Calculated properties

Zr2PtNi2 (P4/mbm)
functional: MACE-MPA-0 (machine-learned potential)
arithmetic mean of the Voigt and Reuss shear moduli: 54.23 GPa
VRH Young's modulus: 145.5 GPa
stiffness matrix element C11: 216.4 GPa
stiffness matrix element C12: 117.4 GPa
stiffness matrix element C13: 121.1 GPa
stiffness matrix element C33: 223.5 GPa

BaFeP(101) surface (P4/nmm), 10.6-Å-thick slab
functional: DFT-r2SCAN
remark: doubtful: the cell isn't fully relaxed
net magnetization: 0.4 μB per atom

Ca3AsClBr2 (P4/mmm), Se incorporated on the As sublattice (Se_{As}), substitution level 1/4
functional: DFT-PBEsol
energy of substitution: -0.5 eV

ScInAl(11-20) surface (P-6m2), 13.9-Å-thick slab
functional: PET-OMat-S (machine-learned potential)
surface energy per unit area: 0.8 J m⁻²

Nb2MoRu4Ag (P4/mmm), neutral Mo-on-Nb antisite defect (Mo_{Nb}) (8-fold site), periodic cell with 32 atoms
functional: DFT-HSE06
DOS within ~0.4 eV of EF: 0.489 states/eV per atom

Ni3Ag5 (Cmmm)
functional: SevenNet-l3i5 (machine-learned potential)
arithmetic mean of the Voigt and Reuss shear moduli: 36.94 GPa
VRH Young's modulus: 101.1 GPa
highest Γ-point phonon frequency of the simulation cell: 215.8 cm^-1
νH: 0.368
aggregate compressional wave velocity VP: 4.286 km/s
polycrystalline transverse sound velocity: 1.960 km/s

Mn5Si3-type Zr5Si3 (P63/mcm), Ta incorporated on the Zr sublattice (Ta_{Zr}) (8-fold site), substitution level 1/20
functional: r²SCAN+SOC
remark: doubtful: it includes the strain energy of another functional's geometry
energy of substitution: 0.3 eV

W2IrPt (P4/mmm), neutral Pt-on-W antisite defect (Pt_{W}), periodic cell with 36 atoms
functional: DFT-r2SCAN
DOS within ~0.4 eV of EF: 0.620 states/eV per atom